We ran rev-vdW-DF2 on Al substituting for Pt (next to 6 S) in Sn2Pt2S5Se3 (P3m1) (1 in 6) and found that its substitution energy E_sub is -1.5 eV. We ran HSE06 hybrid DFT on Zn at the Ni position in MgNi4Sc (F-43m) (sublattice concentration 1/16) (remark: doubtful: it includes the strain energy of another functional's geometry) and found that its substitution energy E_sub is -0.2 eV. When Sb at the W position (site 1 of 3) in S5Se3TaW3 (P3m1) (sublattice concentration 1/9) is calculated with r2SCAN+D3(BJ), the substitution energy E_sub is 4.6 eV. When Sn at the Sb position (site 4 of 6) in BiInSb6Te12 (P1) (sublattice concentration 1/12) is calculated with MS0 (remark: doubtful: it includes the strain energy of another functional's geometry), the substitution energy E_sub is -0.1 eV. We ran DFT (PBEsol) on Au substituting for Ag (next to 1 Ag, 1 In and 7 La) in La3Ag3In (P-1) (1 in 12) and found that its substitution energy E_sub is -1.1 eV. When Bi at the Te position (site 1 of 4) in MoTe4Ti (P-3m1) (sublattice concentration 1/24) is calculated with r2SCAN+rVV10, the substitution energy E_sub is 1.6 eV. We ran SevenNet-l3i5 (machine-learned potential) on Se at the O position (site 2 of 5) in Lu2O5Si (P2_1/c) (sublattice concentration 1/20) and found that its substitution energy E_sub is 4.8 eV. We ran SCAN+rVV10 on H at the O position in cubic O3SrTi (sublattice concentration 1/24) (remark: doubtful: it includes the strain energy of another functional's geometry) and found that its substitution energy E_sub is 4.6 eV. When Hf at the Zr position in Ir2PdZr (P4/mmm) (sublattice concentration 1/8) is calculated with PET-OMat-S (machine-learned potential), the substitution energy E_sub is -0.2 eV. We ran SevenNet-l3i5 (machine-learned potential) on Ag at the Ir position in CoSb2-type IrN2 (sublattice concentration 1/16) and found that its substitution energy E_sub is 1.4 eV. We ran MACE-MPA-0 (machine-learned potential) on Te at the P position (site 6 of 6) in Ga2InP3 (Pm) (sublattice concentration 1/12) and found that its substitution energy E_sub is 0.3 eV. We ran DFT (PBEsol) on Pd substituting for Hf in cubic Hf3N4 (I-43d) (1 in 12) and found that its substitution energy E_sub is 7.8 eV. When W substituting for Sr in rock-salt SrO (Fm-3m) (1 in 16) is calculated with DFT (PBEsol), the substitution energy E_sub is 6.6 eV. When S at the Sb position in AlAs5Ga5Sb (Cm) (sublattice concentration 1/4) is calculated with DFT (PBEsol) (remark: doubtful), the substitution energy E_sub is -0.7 eV. When Tl substituting for In in Ti5In2 (C2/m) (1 in 8) is calculated with HSE06 hybrid DFT, the substitution energy E_sub is 0.5 eV. We ran HSE06 hybrid DFT on Si substituting for Ga (4-fold site) in YAu2Ga2 (Cmme) (1 in 12) and found that its substitution energy E_sub is 0.5 eV. We ran r2SCAN meta-GGA on Ca at the Y position (14-fold site) in Ir3Y5 (P6_3/mcm) (sublattice concentration 1/20) and found that its substitution energy E_sub is 0.6 eV. We ran HSE06 hybrid DFT on Cr substituting for Sn (site 1 of 2) in SnS2 (R-3m) (1 in 12) (remark: doubtful: it includes the strain energy of another functional's geometry) and found that its substitution energy E_sub is 0.1 eV. When Hg at the In position in InO4V-V (sublattice concentration 1/4) is calculated with DFT (PBEsol), the substitution energy E_sub is 4.5 eV. When Hf at the Ta position (site 2 of 2) in C3Si2Ta (Cm) (sublattice concentration 1/6) is calculated with optB88-vdW (remark: doubtful: it includes the strain energy of another functional's geometry), the substitution energy E_sub is -0.8 eV. When Sn at the As position (site 5 of 6) in As6In7Sb (P1) (sublattice concentration 1/12) is calculated with DFT (PBEsol), the substitution energy E_sub is 1.1 eV. We ran HSE06 hybrid DFT on H at the O position in CaO6TeZr (P312) (sublattice concentration 1/18) and found that its substitution energy E_sub is 4.3 eV. We ran DFT (PBEsol) on Ge at the Sb position in CuPt6Sb (Fm-3m) (sublattice concentration 1/4) and found that its substitution energy E_sub is -0.5 eV. We ran PET-OMAD-S (machine-learned potential) on Sb at the Mo position in MoO4W (C2/m) (sublattice concentration 1/6) and found that its substitution energy E_sub is 2.4 eV. When In at the Al position (site 3 of 6) in Al4As3Sb (Cm) (sublattice concentration 1/24) is calculated with DFT (PBEsol), the substitution energy E_sub is 0.3 eV. We ran mBEEF on S at the Te position in CuSc6Te2 (P-62m) (sublattice concentration 1/6) (remark: doubtful: it includes the strain energy of another functional's geometry) and found that its substitution energy E_sub is -0.3 eV. We ran HSE06 hybrid DFT on N at the C position (4-fold site) in C3GeSi3Sn (Amm2) (sublattice concentration 1/12) and found that its substitution energy E_sub is -1.3 eV. When Bi at the Te position (site 1 of 3) in HgTe4Zn3 (Pmn2_1) (sublattice concentration 1/16) is calculated with mBEEF (remark: doubtful: it includes the strain energy of another functional's geometry), the substitution energy E_sub is 1.8 eV. We ran SOGGA on Pd substituting for Si in Mn3Si (Fm-3m) (1 in 8) (remark: doubtful: it includes the strain energy of another functional's geometry) and found that its substitution energy E_sub is 15.6 eV. When In at the Si position in CuLa3S7Si (P6_3) (sublattice concentration 1/4) is calculated with SG4, the substitution energy E_sub is 2.0 eV. When Ge at the Sb position (site 2 of 4) in As3In8PSb4 (Cm) (sublattice concentration 1/12) is calculated with r2SCAN meta-GGA, the substitution energy E_sub is 0.8 eV. We ran r2SCAN meta-GGA on Cu at the Ni position in MgNi2Sb2Ti (I-42d) (sublattice concentration 1/8) and found that its substitution energy E_sub is 1.4 eV.